Calculated properties

HSE06 (relaxed in HSE06) predicts that a substitutional nitrogen impurity (N_O) in amorphous InGaZnO4 (at an O site originally bonded to Zn at 1.91 Å, In at 2.16 Å, In at 2.16 Å, In at 2.29 Å, Fermi level at the conduction band minimum, against ½N2 and ½O2) (remark: a learned potential made the glass; not checked against measurements, and a related check on crystals missed; one site in one model) has a defect formation energy, q = +1 of 6.29 eV, a defect formation energy, q = 0 of 4.94 eV and a defect formation energy, q = -1 of 3.91 eV.

rev-vdW-DF2 predicts that OH adsorbed on Rh(211) with an O precoverage of 7.5 nm⁻² (1.07 nm² cell) (remark: this method missed its lab check on clean surfaces) has a reaction energy of formation from gaseous H2O and gaseous H2 of -0.09 eV and a change in E_ads with respect to the pristine surface (positive = less strongly bound) of 0.49 eV.

rev-vdW-DF2 predicts that Mo(NH3)F4 adsorbed on Mo/N-terminated β-Mo2N(001) (remark: this method missed its lab check) has a ΔE_f [Mo(s), HF(g), NH3(g), H2(g) reference] of -6.19 eV.

RPBE//rev-vdW-DF2 predicts that RuCp adsorbed on Ru/Si-terminated CsCl-type RuSi(110) (remark: the same calculation in rev-vdW-DF2 missed its lab check) has a formation energy with Ru(s), CH4(g) and H2(g) as reference states of 6.50 eV.

optB88-vdW//rev-vdW-DF2 gives Cp adsorbed on Si-terminated CoSi2(111) precovered with 16.1 Si per nm² (1.12 nm² cell) (remark: the same calculation in rev-vdW-DF2 missed its lab check on clean surfaces) a reaction energy of formation from gaseous CH4 and gaseous H2 of 5.07 eV and a change in E_ads with respect to the pristine surface (positive = less strongly bound) of -0.39 eV.

optB88-vdW//rev-vdW-DF2 gives atomic silicon adsorbed on molybdenum (110) with bromine preadsorbed at 6.2 atoms/nm² (1.12 nm² cell) (remark: the same calculation in rev-vdW-DF2 missed its lab check on clean surfaces) a reaction energy of formation from gaseous SiH4 and gaseous H2 of -0.42 eV and a change in E_ads with respect to the pristine surface (positive = less strongly bound) of 0.63 eV.

DD-PBE0 predicts that Cl occupying the oxygen site in amorphous 5:1:3 In-Ga-Zn oxide (at an O site originally bonded to Zn at 2.10 Å, In at 2.10 Å, In at 2.12 Å, In at 2.33 Å, Fermi level at the conduction band minimum, against ½Cl2 and ½O2) (remark: a learned potential made the glass; not checked against measurements; one site in one model) has a defect formation energy, q = +1 of 1.69 eV.

RPBE//rev-vdW-DF2 gives CH2C on the Al/Sc-terminated (111) surface of Al3Sc (remark: the same calculation in rev-vdW-DF2 missed its lab check) a reaction energy of formation from gaseous CH4 and gaseous H2 of 2.95 eV.